First-principles data

Compound & Symmetry & System & Method & Remark & E − E(Cmc21 ordering) [meV atom⁻¹] \\
\hline
triclinic SnNaBr3 & P1, triclinic & Cm order with 57% unlike pairs & PET-MAD-S 1.6 (machine-learned potential) & doubtful: it includes the strain energy of another functional's geometry & 2.048 \\
InSbTe3 & Cmm2 & - & vdW-DF2 & doubtful: it includes the strain energy of another functional's geometry & 19.64 \\
BaCaHgP2 & P1 & P1 order with 50% unlike pairs & hybrid DFT (HSE06) & doubtful: it includes the strain energy of another functional's geometry & 91.75 \\